First-principles data

According to r2SCAN+rVV10, tetragonal ZrO$_{2}$:Gd,Nb (P42/nmc, 6.25% Gd and 6.25% Nb relative to all cations) (0 GPa, Zr$_{28}$Gd$_{2}$Nb$_{2}$O$_{64}$ quasirandom supercell, single configuration) has a Born effective charge Z* of Gd (average) of 4.10 e, a Born effective charge Z* of Zr (average) of 5.46 e, a Born effective charge Z* of Nb (average) of 6.09 e and a Born effective charge Z* of O (average) of -2.71 e. According to r2SCAN+rVV10, gadolinium-doped tetragonal Hf$_{0.5}$Zr$_{0.5}$O$_{2}$ (space group P42/nmc) with Gd on 6.25% of its cation sites and compensating vacancies on 1.56% of its O sites (coherent with the (001) plane of the polar phase at -3% biaxial strain, in its own most stable orientation, one SQS supercell (Hf$_{15}$Zr$_{15}$Gd$_{2}$O$_{63}$)) has a Born effective charge Z* of Gd (average) of 4.05 e, a Born effective charge Z* of Hf (average) of 5.26 e, a Born effective charge Z* of Zr (average) of 5.42 e and a Born effective charge Z* of O (average) of -2.67 e. According to r2SCAN+rVV10, polar orthorhombic (Pca2_1) ZrO$_{2}$, Gd on 12.5% of cation sites, Ti on 6.25% of cation sites, compensating O vacancies on 3.12% of O sites (0 GPa, Zr$_{26}$Gd$_{4}$Ti$_{2}$O$_{62}$ quasirandom supercell, single configuration) (remark: the polar phase is strongly distorted) has a Born effective charge Z* of Gd (average) of 4.09 e, a Born effective charge Z* of Zr (average) of 5.34 e, a Born effective charge Z* of Ti (average) of 4.92 e and a Born effective charge Z* of O (average) of -2.66 e. According to r2SCAN+rVV10, tetragonal Hf$_{0.5}$Zr$_{0.5}$O$_{2}$:Gd,Ta (P42/nmc, 12.5% Gd and 12.5% Ta relative to all cations) (0 GPa, Hf$_{12}$Zr$_{12}$Gd$_{4}$Ta$_{4}$O$_{64}$ quasirandom supercell, single configuration) (remark: the tetragonal cell is distorted, and is tetragonal only on average) has a Born effective charge Z* of Gd (average) of 4.09 e, a Born effective charge Z* of Hf (average) of 5.33 e, a Born effective charge Z* of Zr (average) of 5.42 e, a Born effective charge Z* of Ta (average) of 6.04 e and a Born effective charge Z* of O (average) of -2.65 e. According to r2SCAN+rVV10, monoclinic (P21/c) HfO2 with Gd on 12.5% of the cation sites and Ta on 12.5% of the cation sites (stress-free, one quasi-random Hf24Gd4Ta4O64 cell) has a Born effective charge Z* of Gd (average) of 3.97 e, a Born effective charge Z* of Hf (average) of 5.18 e, a Born effective charge Z* of Ta (average) of 6.21 e and a Born effective charge Z* of O (average) of -2.58 e. At the r2SCAN+rVV10 level, monoclinic (P21/c) ZrO$_{2}$ with Gd on 6.25% of cation sites and F on 3.12% of anion sites (0 GPa, Zr$_{30}$Gd$_{2}$O$_{62}$F$_{2}$ quasirandom supercell, single configuration) shows a Born effective charge Z* of Gd (average) of 3.98 e, a Born effective charge Z* of Zr (average) of 5.28 e, a Born effective charge Z* of O (average) of -2.63 e and a Born effective charge Z* of F (average) of -1.54 e. At the r2SCAN+rVV10 level, monoclinic P21/c ZrO$_{2}$ co-doped with Gd (6.25%) and Ta (6.25%) on the cation sublattice (0 GPa, Zr$_{28}$Gd$_{2}$Ta$_{2}$O$_{64}$ quasirandom supercell, single configuration) shows a Born effective charge Z* of Gd (average) of 4.03 e, a Born effective charge Z* of Zr (average) of 5.31 e, a Born effective charge Z* of Ta (average) of 6.33 e and a Born effective charge Z* of O (average) of -2.65 e. At the r2SCAN+rVV10 level, Gd-doped polar orthorhombic HfO$_{2}$ (Pca2₁) with Gd on 12.5% of cation sites and charge-compensating vacancies on 3.12% of O sites (0 GPa, Hf$_{28}$Gd$_{4}$O$_{62}$ quasirandom supercell, single configuration) shows a Born effective charge Z* of Gd (average) of 4.00 e, a Born effective charge Z* of Hf (average) of 5.14 e and a Born effective charge Z* of O (average) of -2.58 e. At the r2SCAN+rVV10 level, Gd-doped polar orthorhombic Hf$_{0.5}$Zr$_{0.5}$O$_{2}$ (Pca2₁) with Gd on 12.5% of cation sites and charge-compensating vacancies on 3.12% of O sites ((111) film, ε$_{xx}$ = ε$_{yy}$ = -2%, single SQS cell (Hf$_{14}$Zr$_{14}$Gd$_{4}$O$_{62}$)) shows a Born effective charge Z* of Gd (average) of 4.01 e, a Born effective charge Z* of Hf (average) of 5.17 e, a Born effective charge Z* of Zr (average) of 5.28 e and a Born effective charge Z* of O (average) of -2.62 e. According to r2SCAN+rVV10, Gd-doped polar orthorhombic HfO$_{2}$ (Pca2₁) with Gd on 6.25% of cation sites and charge-compensating vacancies on 1.56% of O sites ((111) film, ε$_{xx}$ = ε$_{yy}$ = +3%, single SQS cell (Hf$_{30}$Gd$_{2}$O$_{63}$)) has a Born effective charge Z* of Gd (average) of 4.00 e, a Born effective charge Z* of Hf (average) of 5.17 e and a Born effective charge Z* of O (average) of -2.59 e. According to r2SCAN+rVV10, gadolinium-doped tetragonal ZrO$_{2}$ (space group P42/nmc) with Gd on 6.25% of its cation sites and compensating vacancies on 1.56% of its O sites (0 GPa, Zr$_{30}$Gd$_{2}$O$_{63}$ quasirandom supercell, single configuration) has a Born effective charge Z* of Gd (average) of 4.07 e, a Born effective charge Z* of Zr (average) of 5.43 e and a Born effective charge Z* of O (average) of -2.71 e. According to r2SCAN+rVV10, Gd-doped polar orthorhombic ZrO$_{2}$ (Pca2₁) with Gd on 12.5% of cation sites and charge-compensating vacancies on 3.12% of O sites ((001) film, ε$_{xx}$ = ε$_{yy}$ = 0%, single SQS cell (Zr$_{28}$Gd$_{4}$O$_{62}$)) (remark: a more distorted form of the stress-free polar phase is lower) has a Born effective charge Z* of Gd (average) of 4.05 e, a Born effective charge Z* of Zr (average) of 5.30 e and a Born effective charge Z* of O (average) of -2.65 e.